Simulation summary

With DFT (r2SCAN), we obtain for the P-S pair (P_{Si}–S_{O}) in alpha-quartz silica (most favourable atomic arrangement for each defect charge) (remark: not checked against measurements) a relaxation volume at charge -1, Fermi level at the top of the valence band of 33.2 Å³, a V_rel (q = -1, E_F = CBM) of 18.3 Å³, a dΔE_f/dε for (001) in-plane biaxial strain (positive in tension), q = -1, ε_F = 0 at the VBM of -116 meV/%, a strain sensitivity of the defect formation energy under [100] uniaxial tensile stress, signed minimum over orientations (q = -1, Fermi level at VBM) of -64 meV/% and a maximum strain derivative of the defect formation energy over orientations, uniaxial tension along [100], charge state -1, Fermi level at the VBM of -40 meV/%. With DD-r²SCAN, we obtain for the S-vacancy pair (S_{N}–V_{Ga}) in hexagonal gallium nitride (most favourable atomic arrangement for each defect charge) (remark: not checked against measurements) a relaxation volume at charge -1, Fermi level at the top of the valence band of 9.1 Å³, a V_rel (q = -1, E_F = CBM) of 3.1 Å³, a dΔE_f/dε for (001) in-plane biaxial strain (positive in tension), q = -1, ε_F = 0 at the VBM of -113 meV/%, a strain sensitivity of the defect formation energy under [100] uniaxial tensile stress, signed minimum over orientations (q = -1, Fermi level at VBM) of -54 meV/% and a maximum strain derivative of the defect formation energy over orientations, uniaxial tension along [100], charge state -1, Fermi level at the VBM of -11 meV/%.